First-principles data

1. dissociative electron attachment to gas-phase RuCl3Br yielding Br⁻ and RuCl3: B2GP-PLYP-D3(BJ)//ωB97X-D3(BJ) (remark: not checked against measurements; a ground state's spin is unsure) thermochemical threshold energy at 0 K -1.00 eV
2. reaction TaCl5(CO)(g) + e⁻ → TaCl5⁺(g) + CO(g) + 2e⁻: B2GP-PLYP-D3(BJ)//ωB97X-D3(BJ) (remark: not checked against measurements) thermochemical threshold energy at 0 K 10.70 eV
3. dissociative electron attachment to gas-phase WH2Cl3 yielding H⁻ and WHCl3: B2GP-PLYP-D3(BJ)//ωB97X-D3(BJ) (remark: not checked against measurements; a structure keeps a stray imaginary mode) thermochemical threshold energy at 0 K 1.65 eV
4. dissociative electron attachment to gas-phase MoOS yielding O⁻ and MoS: ωB97M-V//ωB97X-D3(BJ) (remark: not checked against measurements) thermochemical threshold energy at 0 K 4.70 eV
5. the gas-phase dissociative electron attachment e⁻ + GaCl(AsH3) → GaCl⁻ + AsH3: ωB97M-V//ωB97X-D3(BJ) (remark: not checked against measurements) thermochemical threshold energy at 0 K -0.07 eV
6. gas-phase dissociative electron attachment e⁻ + SiMe2(nPr) → SiMe(nPr) + CH3⁻: PBE0-D3(BJ)//ωB97X-D3(BJ) (remark: not checked against measurements) thermochemical threshold energy at 0 K 2.88 eV
7. electron-induced heterolytic dissociation Co(SiH3)(CO)3 → Co(SiH3)(CO)2⁻ + CO⁺ in the gas phase: B2GP-PLYP-D3(BJ)//ωB97X-D3(BJ) (remark: not checked against measurements; the double hybrid and the other functionals disagree; spin-contaminated) thermochemical threshold energy at 0 K 16.13 eV
8. dissociative electron attachment to gas-phase ZrF(OH)3 yielding F⁻ and Zr(OH)3: PBE0-D3(BJ)//ωB97X-D3(BJ) (remark: not checked against measurements) thermochemical threshold energy at 0 K 3.32 eV
9. gas-phase dissociative ionization e⁻ + AlMe2(dmae) → AlMe2 + dmae⁺ (rearranged) + 2 e⁻, dmae: 2-dimethylaminoethoxo: ωB97M-V//ωB97X-D3(BJ) (remark: not checked against measurements) thermochemical threshold energy at 0 K 10.80 eV
10. the gas-phase dissociative ionization e⁻ + Ir(CO)(NO) → Ir(NO) + CO⁺ + 2 e⁻: ωB97M-V//ωB97X-D3(BJ) (remark: not checked against measurements) thermochemical threshold energy at 0 K 16.55 eV
11. reaction MgF(NH2)(g) + e⁻ → MgF⁺(g) + NH2(g) + 2e⁻: CCSD(T)//ωB97X-D3(BJ) (remark: not checked against measurements) thermochemical threshold energy at 0 K 11.37 eV
12. gas-phase dissociative electron attachment e⁻ + Ru(allyl)2 → Ru(allyl)⁻ + allyl: r2SCAN-D4//ωB97X-D3(BJ) (remark: not checked against measurements; a ground state's spin is unsure; lacks the spin-orbit correction) thermochemical threshold energy at 0 K 2.66 eV
13. gas-phase dissociative ionization e⁻ + PhCOOH → C7H5O2⁺ (SMILES [O]C(=O)c1ccccc1) (rearranged) + H + 2 e⁻, parent molecule: benzoic acid: ωB97M-V//ωB97X-D3(BJ) thermochemical threshold energy at 0 K 11.99 eV
14. the gas-phase dissociative ionization e⁻ + Bi(OMe) → Bi⁺ + OCH3 + 2 e⁻: PBE0-D3(BJ)//ωB97X-D3(BJ) (remark: not checked against measurements; an atom's spin-orbit lowering may be too small) thermochemical threshold energy at 0 K 9.45 eV
15. gas-phase dissociative electron attachment e⁻ + AlBr3(SMe2) → AlBr3⁻ + Me2S: ωB97M-V//ωB97X-D3(BJ) (remark: not checked against measurements) thermochemical threshold energy at 0 K -0.20 eV
16. gas-phase dissociative electron attachment e⁻ + InMe(OMe) → In(OMe)⁻ + CH3: r2SCAN-D4//ωB97X-D3(BJ) (remark: not checked against measurements) thermochemical threshold energy at 0 K 0.35 eV
17. gas-phase dissociative electron attachment e⁻ + Sn(iPr)(NMe2)2 → Sn(iPr)(NMe2)⁻ + NMe2: PBE0-D3(BJ)//ωB97X-D3(BJ) (remark: not checked against measurements) thermochemical threshold energy at 0 K 0.49 eV
18. the gas-phase dissociative electron attachment e⁻ + Ti(vinyl)(OMe)3 → Ti(vinyl)(OMe)2⁻ + OCH3: r2SCAN-D4//ωB97X-D3(BJ) (remark: not checked against measurements; a ground state's spin is unsure) thermochemical threshold energy at 0 K 3.93 eV
19. gas-phase ion-pair formation e⁻ + InH2(NHtBu) → InH(NHtBu)⁺ + H⁻ + e⁻: PBE0-D3(BJ)//ωB97X-D3(BJ) (remark: not checked against measurements) thermochemical threshold energy at 0 K 8.52 eV
20. the gas-phase dissociative electron attachment e⁻ + BBr3(PMe3) → BBr2(PMe3)⁻ + Br: B2GP-PLYP-D3(BJ)//ωB97X-D3(BJ) (remark: not checked against measurements) thermochemical threshold energy at 0 K 3.54 eV
21. Sc(NH2)⁻ formation through loss of neutral NH2 in DEA to gaseous Sc(NH2)2: B2GP-PLYP-D3(BJ)//ωB97X-D3(BJ) (remark: not checked against measurements) thermochemical threshold energy at 0 K 3.54 eV
22. electron-attachment-induced dissociation of gaseous SeO into Se⁻ and a neutral oxygen atom: B2GP-PLYP-D3(BJ)//ωB97X-D3(BJ) (remark: not checked against measurements) thermochemical threshold energy at 0 K 2.41 eV
23. gas-phase dissociative attachment (e + NiF(OH) → OH⁻ + NiF): ωB97M-V//ωB97X-D3(BJ) (remark: not checked against measurements) thermochemical threshold energy at 0 K 2.34 eV
24. dissociative electron attachment to gas-phase PdO(OH) yielding O⁻ and Pd(OH): PBE0-D3(BJ)//ωB97X-D3(BJ) (remark: not checked against measurements) thermochemical threshold energy at 0 K 1.47 eV
25. dissociative electron attachment to gas-phase SnH3(NiPr2) yielding H⁻ and SnH2(NiPr2): B2GP-PLYP-D3(BJ)//ωB97X-D3(BJ) (remark: not checked against measurements) thermochemical threshold energy at 0 K 2.38 eV
26. the gas-phase dissociative ionization e⁻ + Te(CF3)Cl → Te(CF3)⁺ + Cl + 2 e⁻: r2SCAN-D4//ωB97X-D3(BJ) (remark: not checked against measurements) thermochemical threshold energy at 0 K 11.74 eV
27. the gas-phase dissociative electron attachment e⁻ + Si(OMe)3(OiPr) → Si(OMe)3 + OiPr⁻: B2GP-PLYP-D3(BJ)//ωB97X-D3(BJ) (remark: not checked against measurements) thermochemical threshold energy at 0 K 3.64 eV
28. gas-phase dissociative electron attachment e⁻ + TiCl(OMe)2 → Ti(OMe)2 + Cl⁻: B2GP-PLYP-D3(BJ)//ωB97X-D3(BJ) (remark: not checked against measurements) thermochemical threshold energy at 0 K 1.39 eV
29. breakup of a free Pt(O2CH) molecule into atomic platinum and O2CH⁻ on electron capture: PBE0-D3(BJ)//ωB97X-D3(BJ) (remark: not checked against measurements; a ground state's spin is unsure) thermochemical threshold energy at 0 K -0.42 eV
30. gas-phase dissociative ionization e⁻ + Zn(OtBu) → Zn + OtBu⁺ (rearranged) + 2 e⁻: ωB97M-V//ωB97X-D3(BJ) (remark: not checked against measurements; unsure, as CCSD(T) disagrees) thermochemical threshold energy at 0 K 7.04 eV
31. the gas-phase dissociative ionization e⁻ + SnCl2(OH2) → SnCl(OH2) + Cl⁺ + 2 e⁻: ωB97M-V//ωB97X-D3(BJ) (remark: not checked against measurements) thermochemical threshold energy at 0 K 17.16 eV
32. electron-attachment-induced fragmentation of vapor-phase SnH3Br into SnH2Br⁻ and neutral H: r2SCAN-D4//ωB97X-D3(BJ) (remark: not checked against measurements) thermochemical threshold energy at 0 K 0.46 eV